DFT results

r2SCAN+rVV10 run on glassy 79HfO2-21BaO (mol%) (remark: a learned potential made the glass) finished: density ρ = 8.337 g/cm³, Young's modulus = 111 GPa, average cation coordination number = 6.47, avg. bond length = 2.275 angstrom, formation energy per atom = -3.68 eV/atom
r2SCAN+rVV10 run on glassy Ge7Te77Se16 (remark: a learned potential made the glass) finished: density ρ = 5.427 g/cm³, Young's modulus = 17.9 GPa, mean number of nearest neighbours = 2.29, avg. bond length = 2.713 angstrom, formation energy per atom = 0.0710 eV/atom
r2SCAN with HSE06's shift run on glassy Sb34Ge29Se37 (remark: a learned potential made the glass; this method failed a lab check: Tauc gap, between like materials) finished: calculated Tauc gap energy E_T = 0.418 eV
r2SCAN with HSE06's shift run on glassy Sb45Te55 (remark: a learned potential made the glass; this method failed a lab check: Tauc gap, between like materials) finished: calculated Tauc gap energy E_T = 0.697 eV
DFT-r2SCAN run on amorphous Fe55B25Ti20 (remark: a learned potential made the glass) finished: density ρ = 6.467 g/cm³, mean number of nearest neighbours = 11.9, avg. bond length = 2.495 angstrom, formation energy per atom = -0.117 eV/atom
DFT-r2SCAN run on glassy 73.4ZrO2-16.5Nb2O5-10.1Al2O3 (mol%) (remark: a learned potential made the glass) finished: static relative permittivity ε_r = 20.3
r2SCAN+rVV10 run on glassy 13.6Bi2O3-86.4TeO2 (mol%) (remark: a learned potential made the glass) finished: density ρ = 6.283 g/cm³, Young's modulus = 42.1 GPa, average cation coordination number = 4.46, avg. bond length = 2.091 angstrom, formation energy per atom = -1.15 eV/atom
r2SCAN with HSE06's shift run on glassy 41.2In2O3-35.3SnO2-17.6ZnO-5.9Al2O3 (mol%) (remark: a learned potential made the glass) finished: real part of the refractive index at 633 nm = 2.073
r2SCAN with HSE06's shift run on amorphous Sn31Zn30Si24Ga15 oxide (remark: a learned potential made the glass) finished: real part of the refractive index at 633 nm = 1.860
r2SCAN+rVV10 run on glassy Hf0.79Al0.12Zr0.09O1.387N0.369 (remark: a learned potential made the glass) finished: density ρ = 8.801 g/cm³, Young's modulus = 157 GPa, average cation coordination number = 5.97, avg. bond length = 2.093 angstrom, formation energy per atom = -3.20 eV/atom